Calculated properties

| compound | system | method | remark | bond dissociation energy (BDE) at 0 K [eV] |
|---|---|---|---|---|
| gas-phase dissociation hfac → CF3CCHC(O)CF3 + O | parent molecule: the neutral radical of the hexafluoroacetylacetonato ligand | r²SCAN-D4//ωB97X-D3(BJ) | not checked against measurements | 5.40 |
| gas-phase dissociation ZnMe2(NMe3) → ZnMe2 + NMe3 | - | ωB97M-V//ωB97X-D3(BJ) | not checked against measurements | 0.40 |
| reaction Pt(C$_{2}$H$_{4}$)(CO)$_{2}$(g) → Pt(CO)$_{2}$(g) + C$_{2}$H$_{4}$(g) | - | B2GP-PLYP-D3(BJ)//ωB97X-D3(BJ) | not checked against measurements | 1.14 |
| gas-phase dissociation CrO2H(OiPr) → Cr(O)H(OiPr) + O | - | ωB97M-V//ωB97X-D3(BJ) | not checked against measurements; the double hybrid and the other functionals disagree | 4.30 |
| reaction SiOCl$_{2}$(g) → SiCl$_{2}$(g) + O(g) | - | B2GP-PLYP-D3(BJ)//ωB97X-D3(BJ) | not checked against measurements | 5.47 |
| the gas-phase dissociation In(NCO)3 → In(NCO)2 + NCO | - | ωB97M-V//ωB97X-D3(BJ) | not checked against measurements | 3.54 |
| the gas-phase dissociation FeCpH(CO) → FeCpH + CO | - | PBE0-D3(BJ)//ωB97X-D3(BJ) | not checked against measurements | 0.89 |
| gas-phase dissociation SiH2(NEt2)2 → SiH(NEt2)2 + H | - | B2GP-PLYP-D3(BJ)//ωB97X-D3(BJ) | not checked against measurements | 3.85 |
| gas-phase dissociation Se(OH)(OiPr) → Se(OiPr) + OH | - | CCSD(T)//ωB97X-D3(BJ) | not checked against measurements | 2.88 |
| gas-phase dissociation GaMe2(iPr) → GaMe2 + iPr | - | CCSD(T)//ωB97X-D3(BJ) | not checked against measurements | 2.92 |
| gas-phase dissociation WCl5(NEtMe) → WCl4(NEtMe) + Cl | - | B2GP-PLYP-D3(BJ)//ωB97X-D3(BJ) | not checked against measurements | 2.47 |
| reaction MoCl$_{3}$Br$_{2}$(g) → MoCl$_{2}$Br$_{2}$(g) + Cl(g) | - | PBE0-D3(BJ)//ωB97X-D3(BJ) | not checked against measurements | 1.85 |
| unimolecular gas-phase decomposition of Rh(CO) to Rh + CO | - | ωB97M-V//ωB97X-D3(BJ) | not checked against measurements; a ground state's spin is unsure; an atom's spin-orbit lowering may be too small | 2.15 |
| gas-phase dissociation InH(OMe) → InH + OCH3 | - | PBE0-D3(BJ)//ωB97X-D3(BJ) | not checked against measurements | 1.73 |
| reaction AgCl(NH$_{3}$)(g) → Ag(NH$_{3}$)(g) + Cl(g) | - | CCSD(T)//ωB97X-D3(BJ) | not checked against measurements | 4.20 |
| reaction Ta(OH)$_{4}$(g) → Ta(OH)$_{3}$(g) + OH(g) | - | PBE0-D3(BJ)//ωB97X-D3(BJ) | not checked against measurements | 4.46 |
| the gas-phase dissociation CF2=CH → CF2 + CH | parent molecule: 2,2-difluorovinyl radical | r²SCAN-D4//ωB97X-D3(BJ) | not checked against measurements | 5.38 |
| gas-phase dissociation AlMe3(OMe2) → AlMe3 + Me2O | - | CCSD(T)//ωB97X-D3(BJ) | not checked against measurements | 0.88 |
| reaction CHClBr(g) → CClBr(g) + H(g) | - | CCSD(T)//ωB97X-D3(BJ) | not checked against measurements | 3.63 |
| gas-phase dissociation Si(NMe2)(OMe)2 → Si(OMe)2 + NMe2 | - | CCSD(T)//ωB97X-D3(BJ) | not checked against measurements | 1.96 |
| reaction SiCl$_{2}$(NCO)(g) → SiCl(NCO)(g) + Cl(g) | - | PBE0-D3(BJ)//ωB97X-D3(BJ) | not checked against measurements | 3.04 |
| reaction CFClBr(g) → CClBr(g) + F(g) | - | CCSD(T)//ωB97X-D3(BJ) | not checked against measurements | 4.09 |
| the gas-phase dissociation RhBr(CO) → Rh(CO) + Br | - | r²SCAN-D4//ωB97X-D3(BJ) | not checked against measurements | 3.02 |
| gas-phase dissociation SbH2(OEt) → SbH2 + OEt | - | B2GP-PLYP-D3(BJ)//ωB97X-D3(BJ) | not checked against measurements; a structure keeps a stray imaginary mode | 2.76 |
| gas-phase dissociation Pt(CO)2(NCMe) → Pt(CO)(NCMe) + CO | NCMe: acetonitrile | PBE0-D3(BJ)//ωB97X-D3(BJ) | not checked against measurements | 0.79 |
| gas-phase dissociation GaMe2Cl → GaMe2 + Cl | - | PBE0-D3(BJ)//ωB97X-D3(BJ) | not checked against measurements | 4.66 |
| reaction Ni(CO)$_{2}$(OH$_{2}$)(g) → Ni(CO)(OH$_{2}$)(g) + CO(g) | - | PBE0-D3(BJ)//ωB97X-D3(BJ) | not checked against measurements | 1.30 |
| gas-phase dissociation TiCpBr3 → TiBr3 + Cp | - | r²SCAN-D4//ωB97X-D3(BJ) | not checked against measurements | 3.23 |
| reaction Ga(NH$_{2}$)$_{3}$(g) → Ga(NH$_{2}$)$_{2}$(g) + NH$_{2}$(g) | - | B2GP-PLYP-D3(BJ)//ωB97X-D3(BJ) | not checked against measurements | 3.81 |
| gas-phase dissociation W(CO)4(NCMe) → W(CO)4 + MeCN | NCMe: acetonitrile | r²SCAN-D4//ωB97X-D3(BJ) | not checked against measurements | 1.71 |
| reaction InFCl$_{2}$(g) → InFCl(g) + Cl(g) | - | PBE0-D3(BJ)//ωB97X-D3(BJ) | not checked against measurements | 3.56 |
| gas-phase dissociation CoCp(OH2) → CoCp + H2O | - | PBE0-D3(BJ)//ωB97X-D3(BJ) | not checked against measurements | 0.81 |